Simulation summary

r2SCAN meta-GGA predicts that Co at the Ga position in cubic AsGa (charge state -1, 3 unpaired electrons) has an onsite force constant Φ_ii of the cobalt atom along any direction of 9.7 eV/Å².